crystal & case & functional & remark & result \\
\hline
Ag3 on S-deficient monolayer MoS2 (freestanding, one S vacancy per 16 top S sites) & no chemical reaction with the support & r²SCAN+rVV10 & this method missed its lab check; the flat form isn't level & energy of the heaped or upright form less the flat-lying form -0.05 eV \\
loss of one F atom from adsorbed CFC(O)O to the Ru(0001) surface, leaving CC(O)O* and F* & - & r²SCAN+rVV10//rev-vdW-DF2 & the same calculation in rev-vdW-DF2 missed its lab check & forward barrier E_a,fwd, referenced to the adsorbed reactant 0.35 eV \\
amorphous 1:1:2 indium-gallium-zinc oxide & O atom (bonded to 1 Ga and 2 Zn; 3.81 Å from the defect) at an O vacancy holding two H (charge 0; as two H on metals; the missing O was bonded to 2 In and 2 Zn; nearest metals Zn at 2.1 Å, Zn at 2.2 Å, In at 2.2 Å, In at 2.5 Å and Zn at 3.5 Å) & HSE06 on r²SCAN geometries & such values missed their lab check; a learned potential made the glass & ¹⁷O quadrupole coupling constant (C_Q) 4.59 MHz \\
gaseous TaCl4(NC4H8) & name: tetrachloro(pyrrolidino)tantalum & binary-encounter-Bethe (BEB) theory on Hartree-Fock orbitals with an ωB97M-V threshold & not checked against measurements; Hartree-Fock's electronic state may differ from DFT's & 70 eV total electron ionisation (EI) cross-section 26.8 Å²; 100 eV total electron ionisation (EI) cross-section 26.1 Å²; 200 eV total electron ionisation (EI) cross-section 20.7 Å²; 500 eV total electron ionisation (EI) cross-section 12.1 Å²; 1000 eV total electron ionisation (EI) cross-section 7.32 Å² \\
a-InGaO (In:Ga = 1:1) & O atom (of a hydroxyl; neighbours In at 2.26 Å (which has 6 O), In at 2.28 Å (5 O), In at 2.33 Å (6 O); H at 0.980 Å; 0.98 Å from the defect) at interstitial H (charge +1; as a hydroxyl; nearest metals In at 2.7 Å, In at 2.7 Å, Ga at 2.8 Å, In at 2.8 Å and In at 2.9 Å), broadening width 1 eV, energies corrected to reproduce the experimental peak in ZnO & LAK with a full core hole on r²SCAN geometries & such values missed their lab check; a learned potential made the glass; includes a lasting rearrangement of the glass & leading-edge position of the O K-edge XAS at σ_abs = 0.25 Mb 533.55 eV; center of mass of the O K-edge XAS spectrum between 528 and 548 eV 538.89 eV; energy position of peak 1 of 2 in the O K-edge X-ray absorption near-edge structure 535.1 eV; energy of the 2nd of 2 peaks in the O K-edge XANES 539.6 eV \\
amorphous InGaZnO4 & O atom (bonded to 1 In, 1 Ga and 1 Zn; 3.39 Å from the defect) at interstitial H (charge -1; as a hydroxyl; nearest metals In at 2.6 Å, Zn at 2.6 Å, Ga at 2.7 Å, In at 2.7 Å and In at 2.7 Å) & r²SCAN & not checked against measurements; a learned potential made the glass; metals trap two of the electrons, and in HSE06 such forms are almost never as stable as charge +1; without the cell's charged background, about 0.2 eV higher per unit of positive charge; with the core hole its sign may differ & O 1s binding energy shift without final-state effects, relative to the O average in the defect-free film 0.06 eV; initial-state contribution to the O 1s binding energy shift, referenced to the same atom with no defect present -0.12 eV \\
a free-standing (101) film of 4 cation layers cut from polar orthorhombic (Pca21) HfO2 & polar axis c, with 1 × (F⁻ added on the positive face and O replaced by F on the negative face) per 36 Å² cell & r²SCAN on r²SCAN+rVV10 geometries & not checked against measurements & surface formation energy (mean of both faces, relative to the crystal and free HF and H2O at 0 K) 1.12 J/m²; E_rel w.r.t. bulk monoclinic P21/c, HF(g) and H2O(g) at 0 K 697.6 meV per cation; energy of the parent bulk crystal relative to the bulk monoclinic (P21/c) phase 61.7 meV per cation; E(modified film + released H2O) − E(bare film + consumed HF), per pair of charges added to the faces -3.755 eV; vacuum-level shift on going from the negatively to the positively polarised face -0.70 eV \\
wurtzite AlN & C–vacancy complex (CN–VAl), charge -1, spin 1/2, about Cs symmetry, nucleus: Al with 4 N at 1.86 to 1.89 Å, 1.89 Å from the atom with the most spin & HSE & this charge is never the stable one; the isotropic part lacks core polarization & aluminum-27 A-tensor principal value closest to zero -22.3 MHz; ²⁷Al principal hyperfine constant A_ii (middle in magnitude) -25.5 MHz; largest-magnitude principal value of the ²⁷Al hyperfine tensor -25.9 MHz \\